First-principles data

Σ13 (320) twin boundary in B20 CoSi by r2SCAN (remark: not checked against measurements) → ideal brittle fracture energy of the perfect lattice on the GB planes 4.19 J/m^2
(22-47) TB in WC-type TaN by r2SCAN (remark: not checked against measurements) → ideal brittle fracture energy of the perfect lattice on the GB planes 7.08 J/m^2
asymmetric Σ3 (22-1)/(001) [1-10] tilt boundary in diamond-cubic carbon by r2SCAN (remark: not checked against measurements) → ideal brittle fracture energy of the perfect lattice on the GB planes 13.47 J/m^2
fcc Au Σ83(119)[1-10] STGB by r2SCAN (remark: not checked against measurements) → ideal brittle fracture energy of the perfect lattice on the GB planes 2.11 J/m^2
fcc Ag Σ83(119)[1-10] STGB by r2SCAN (remark: not checked against measurements) → ideal brittle fracture energy of the perfect lattice on the GB planes 2.10 J/m^2
the (221)[1-10] symmetric tilt grain boundary in β-Sn by r2SCAN (remark: not checked against measurements) → ideal brittle fracture energy of the perfect lattice on the GB planes 1.09 J/m^2
rock-salt MgO Σ3 (77-5)/(-1 -1 11)[1-10] asymmetric tilt grain boundary by r2SCAN (remark: not checked against measurements) → ideal brittle fracture energy of the perfect lattice on the GB planes 6.14 J/m^2
[-111] symmetric tilt GB Σ13(431) of bcc-Fe by r2SCAN (remark: not checked against measurements) → ideal brittle fracture energy of the perfect lattice on the GB planes 5.22 J/m^2